Within r2SCAN meta-GGA, the (10-1) surface of Ba$_8$Pt$_8$Te$_8$SeO$_{47}$ (P1, #1) (remark: may be polar) is found to have a surface energy of 0.99 J/m2.

The (0001) surface of CaBi$_2$O$_6$ (P-31m, #162) was studied in r2SCAN meta-GGA, where its ionization potential equals 6.31 eV.

Within optB88-vdW, SnSb$_4$Se$_4$ (P-3m1, #164) is found to have a formation energy of -0.25 eV/atom.

Within r2SCAN+rVV10, the (0001) surface of Zr$_2$PSe$_2$ (P6$_3$mc, #186) is found to have a surface energy of 0.17 J/m2.